Simulation summary

According to r2SCAN+rVV10, AlO(OH) (#4) has an enthalpy of formation of -2.3 eV atom⁻¹. When AlO(OH) (boehmite, Cmcm) is measured, the formation enthalpy is -1000 kJ/mol (298 K). According to PBEsol, cesium chromium thorium oxide (Cs2Cr3ThO12) (#146) has an enthalpy of formation of -2.3 eV atom⁻¹. According to PBE, zirconium nickel silicide (ZrNi2Si2) (#139) has an enthalpy of formation of -0.8 eV atom⁻¹. According to HSE06, K2SrGe4 (R3m) has an enthalpy of formation of -0.3 eV atom⁻¹. At the PBE0 level, CsAsF6 (#156) shows an enthalpy of formation of -2.6 eV atom⁻¹. According to PBE, Na3ICl2 (#15) has an enthalpy of formation of -1.6 eV atom⁻¹. At the r2SCAN+rVV10 level, Ac3ThPSe5 (#31) shows an enthalpy of formation of -2.2 eV atom⁻¹. At the r2SCAN level, manganese tin sulfide (MnSnS2) (#129) shows an enthalpy of formation of -0.7 eV atom⁻¹. According to r2SCAN+rVV10, ArCaCl2 (#166) has an enthalpy of formation of -2.1 eV atom⁻¹. According to HSE06, cesium barium calcium chloride (Cs2BaCaCl6) (#225) has an enthalpy of formation of -2.4 eV atom⁻¹. At the r2SCAN level, cobalt hydride (Co6H) (#12) shows an enthalpy of formation of 0.1 eV atom⁻¹. At the r2SCAN level, manganese chromium sulfide (MnCr2S4) (#6) shows an enthalpy of formation of -1.1 eV atom⁻¹. According to r2SCAN, scandium iron silicide (ScFe4Si8) (#139) has an enthalpy of formation of -0.2 eV atom⁻¹. At the r2SCAN+rVV10 level, cesium barium fluoride (CsBaF3) (#161) shows an enthalpy of formation of -3.6 eV atom⁻¹. According to r2SCAN, sodium bismuth oxide (Na7Bi3O10) (#5) has an enthalpy of formation of -1.5 eV atom⁻¹. According to r2SCAN, barium gallium silicide (Ba3Ga4Si2) (#189) has an enthalpy of formation of -0.6 eV atom⁻¹. At the r2SCAN level, lanthanum nickel zinc germanide (LaNiZn4Ge2) (#123) shows an enthalpy of formation of -0.4 eV atom⁻¹. At the r2SCAN level, NaC4N3 (#194) (no spin) shows an enthalpy of formation of 0.0 eV atom⁻¹. According to r2SCAN, iron cobalt germanide (Fe2Co2Ge) (#166) has an enthalpy of formation of -0.1 eV atom⁻¹. According to PBE, lutetium vanadium boride (LuVB4) (#65) has an enthalpy of formation of -0.7 eV atom⁻¹. According to r2SCAN, KTl intermetallic (#194) has an enthalpy of formation of -0.1 eV atom⁻¹. When KTl (Cmce) is measured, the formation enthalpy is -13.5 kcal/mol (298 K). According to PBE, niobium palladium antimonide (Nb3Pd4Sb4) (#215) has an enthalpy of formation of -0.2 eV atom⁻¹. According to r2SCAN, lanthanum thorium oxide (La2Th2O7) (#115) has an enthalpy of formation of -3.9 eV atom⁻¹. At the r2SCAN level, vanadium antimonide (VSb) (#63) shows an enthalpy of formation of -0.3 eV atom⁻¹. According to r2SCAN, Li3MoAl2 intermetallic (#129) (no spin) has an enthalpy of formation of -0.1 eV atom⁻¹. At the r2SCAN+rVV10 level, palladium chloride (PdCl2) (#166) shows an enthalpy of formation of -0.6 eV atom⁻¹. In experiments on PdCl2 (phase not stated), the formation enthalpy is -198.7 kJ/mol (298 K). According to r2SCAN, scandium iron aluminum silicide (Sc3FeAl3Si2) (#189) has an enthalpy of formation of -0.7 eV atom⁻¹. At the r2SCAN0 level, Rb2SiF6 (Fm-3m) shows an enthalpy of formation of -3.5 eV atom⁻¹. As measured, it has a formation enthalpy of -2838 kJ/mol, or -3.268 eV/atom (single crystal, 298 K). According to r2SCAN, GdC4 (Immm) has an enthalpy of formation of -0.1 eV atom⁻¹. According to HSEsol, AgBiSn2Se4 (Cm) has an enthalpy of formation of -0.4 eV atom⁻¹. At the PBE level, cesium chromium molybdenum fluoride (Cs3CrMoF9) (#160) shows an enthalpy of formation of -2.7 eV atom⁻¹. At the r2SCAN level, C14 Laves phase Na2Ba (#194) shows an enthalpy of formation of 0.0 eV atom⁻¹.